DFT results

r2SCAN predicts that the (110) face of cobalt zinc germanide Co2ZnGe [P4/mmm, no. 123] (8.0 Å thick film) has a mean nearest-neighbour distance of 2.387 Å, an extent of the slab's atomic coordinates along the surface normal of 6.509 Å and a separation of the closest pair of atoms of 2.304 Å.
r2SCAN gives calcium replacing barium (CaBa) in intermetallic BaIrCu [C2/m, no. 12] (1/12 substitution) a mean density of states in a window of roughly ±0.4 eV centred on E_F of 0.448 states/eV per atom.
PBEsol predicts that the iridium zinc germanide Ir6Zn5Ge [Cmmm, no. 65] has a formation enthalpy of -0.19 eV atom⁻¹.
HSE06 predicts that a neutral La vacancy in La2IrNi4Sb3 [P-4m2] (30-atom cell) has a mean density of states in a window of roughly ±0.4 eV centred on E_F of 0.649 states/eV per atom.
r²SCAN+rVV10 predicts that Nb2Mo2CN3 [P2/m, no. 10] has a mean density of states in a window of roughly ±0.2 eV centred on E_F of 0.253 states/eV per atom.
HSE06 predicts that the (110) face of intermetallic NiAl5 [P4/mmm, no. 123] (9.9 Å thick film) has a calculated E_g of 0.00 eV.
LDA predicts that intermetallic BaSrPt2Al3 [Cm, no. 8] has a mean density of states in a window of roughly ±0.4 eV centred on E_F of 0.510 states/eV per atom.
PBEsol gives a (001) surface slab of intermetallic ScZr2Fe (thickness: approx. 8 Å, indexing: ordered cell, substitution: Mn for outermost Fe) a mean nearest-neighbour distance of 2.450 Å, a height difference Δz between the highest and lowest atoms of 7.236 Å and a first-neighbor distance from a substitutional site to the film's host atoms of 2.367 Å.